RuCo2NiIrAl5 in Amm2, no. 38 by optB88-vdW -> magnetic moment 0.00 μ_B/atom
CoNi12Au3 in P4/mmm, no. 123 by vdW-DF2 -> magnetic moment 0.52 μ_B/atom